First-principles data

According to TPSS, hexagonal ZrO (pressure: 20 GPa) has a density of states N(E) averaged over approximately EF ± 0.2 eV of 0.030 states/eV per atom. At the hybrid DFT (HSE06) level, NiAgCu₆ (space group Pmm2, orthorhombic) ((010) in-plane biaxial strain of +1%) shows a density of states N(E) averaged over approximately EF ± 0.2 eV of 0.282 states/eV per atom, an energy difference ΔE with respect to the unstrained lattice of 2.071 meV/atom and an average in-plane stress (tensile positive) of 2.385 GPa. According to DFT (LDA), Ag₃Sn (space group P6₃/mmc, hexagonal) ((10-10) in-plane biaxial strain of +1.6%) (remark: doubtful) has a density of states N(E) averaged over approximately EF ± 0.2 eV of 0.276 states/eV per atom. At the rSCAN level, NiCu (space group P3m1, trigonal) (pressure: 4 GPa) shows a density of states N(E) averaged over approximately EF ± 0.2 eV of 0.952 states/eV per atom, a mean Fermi speed of 3.075 10⁵ m/s, a spin polarization near the Fermi level of -66.64 % and a largest local magnetic moment (spin contribution) of 0.639 μ_B. At the SG4 level, V₆WFe (space group Amm2, orthorhombic) ((001) in-plane biaxial strain of +1%) shows a density of states N(E) averaged over approximately EF ± 0.2 eV of 1.066 states/eV per atom. At the DFT (PBEsol) level, TaHfW₄ (space group C2/m, monoclinic) (using the TaNbW₄ cell parameters) shows a density of states N(E) averaged over approximately EF ± 0.2 eV of 0.586 states/eV per atom. At the revTPSS level, PdCu₂Al₃ (space group P4/mmm, tetragonal) ((001) in-plane biaxial strain of -1.6%) shows a density of states N(E) averaged over approximately EF ± 0.2 eV of 0.215 states/eV per atom. According to DFT (PBEsol), BaCuSO (space group Pmmm, orthorhombic) (+1.5% uniaxial deformation along [001]) has a density of states N(E) averaged over approximately EF ± 0.2 eV of 0.431 states/eV per atom and a mean Fermi speed of 4.214 10⁵ m/s. According to DFT (PBEsol), CoNiFeCu (space group Pmm2, orthorhombic) ((001) in-plane biaxial strain of +3%) has a density of states N(E) averaged over approximately EF ± 0.2 eV of 0.833 states/eV per atom, a spin polarization near the Fermi level of -57.57 %, a largest local magnetic moment (spin contribution) of 2.580 μ_B, an energy difference ΔE with respect to the unstrained lattice of 21.52 meV/atom and an average in-plane stress (tensile positive) of 10.25 GPa. At the BEEF-vdW level, LaAu (space group P63/mmc) shows a density of states N(E) averaged over approximately EF ± 0.2 eV of 1.064 states/eV per atom and a mean Fermi speed of 2.229 10⁵ m/s. At the hybrid DFT (HSE06) level, Nb8Re (space group I4/mmm) (at 8 GPa) shows a density of states N(E) averaged over approximately EF ± 0.2 eV of 0.899 states/eV per atom. According to SCAN+rVV10, Cs3In3Sb2 (space group R-3m) (remark: doubtful: the average over energy may be far from the value at the Fermi level itself, and can even change the other way) has a density of states N(E) averaged over approximately EF ± 0.2 eV of 1.115 states/eV per atom. According to OFR2, Ru₂AgCu₄ (space group R3m, rhombohedral) ((0001) in-plane biaxial strain of +2.25%) has a density of states N(E) averaged over approximately EF ± 0.2 eV of 0.888 states/eV per atom. At the WC level, hcp Cd (space group P6₃/mmc, hexagonal) (pressure: 4.5 GPa) shows a density of states N(E) averaged over approximately EF ± 0.2 eV of 0.242 states/eV per atom. At the DFT (r2SCAN) level, Zr3Pd5 (space group P4/mmm) shows a density of states N(E) averaged over approximately EF ± 0.2 eV of 0.500 states/eV per atom. At the DFT (PBEsol) level, Fe₆PtPdIr₂ (space group P4mm, tetragonal) (remark: not the ground state) shows a density of states N(E) averaged over approximately EF ± 0.2 eV of 1.034 states/eV per atom, a spin polarization near the Fermi level of 6.89 % and a largest local magnetic moment (spin contribution) of 2.711 μ_B. At the DFT (LDA) level, β-Nb₂C (+3.38% shear, axes [11-20] and [1-100]) shows a density of states N(E) averaged over approximately EF ± 0.2 eV of 0.455 states/eV per atom. At the DFT (PBEsol) level, TiNb₃CN₃ (space group P3m1, trigonal) (-3.6% uniaxial deformation along [11-20]) shows a density of states N(E) averaged over approximately EF ± 0.2 eV of 0.385 states/eV per atom, an energy difference ΔE with respect to the unstrained lattice of 14.43 meV/atom and an applied uniaxial stress (σ > 0 for tension) of -12.84 GPa. According to DFT (r2SCAN), TiS (space group P-6m2, hexagonal) (pressure: 16 GPa) has a density of states N(E) averaged over approximately EF ± 0.2 eV of 0.139 states/eV per atom. According to DFT (LDA), marcasite-type RhN₂ (under uniaxial strain of +1.6% in the [010] direction, other dimensions fixed) has a density of states N(E) averaged over approximately EF ± 0.2 eV of 0.534 states/eV per atom. At the hybrid DFT (HSE06) level, Rh₂CoGe (space group I4/mmm, tetragonal) (using the Rh₂CoSn cell parameters) shows a density of states N(E) averaged over approximately EF ± 0.2 eV of 0.298 states/eV per atom, a spin polarization near the Fermi level of 4.30 % and a largest local magnetic moment (spin contribution) of 2.370 μ_B. At the rev-vdW-DF2 level, Ga₄N₂PSb (space group R3m, rhombohedral) (using the Al₄N₂PSb cell parameters) shows a density of states N(E) averaged over approximately EF ± 0.2 eV of 0.180 states/eV per atom. At the DFT (PBEsol) level, Nb₂AuC (space group P6₃/mmc, hexagonal) ((11-20) in-plane biaxial strain of +1%) shows a density of states N(E) averaged over approximately EF ± 0.2 eV of 0.512 states/eV per atom, an energy difference ΔE with respect to the unstrained lattice of 2.884 meV/atom and an average in-plane stress (tensile positive) of 3.413 GPa. At the DFT (PBEsol) level, CaLiGa3 (space group I-4m2) (-4.5% uniaxial strain along [100], other dimensions held) shows a density of states N(E) averaged over approximately EF ± 0.2 eV of 0.353 states/eV per atom, an energy difference ΔE with respect to the unstrained lattice of 11.33 meV/atom and an applied uniaxial stress (σ > 0 for tension) of -4.216 GPa.